Calculated properties

[GGA-PBEsol] La₃IrNi₂Zn₃, slab model of the (101̄0) surface, slab thickness of about 12 Å, indexed in the ordered cell, La atoms nearest the surface replaced with Sm: total magnetic moment per atom = 0.7 μB per atom
[r²SCAN] FePt₃Ga [C2/c], (100) face, 8.7 Å thin film: surface formation energy = 1.6 J m-2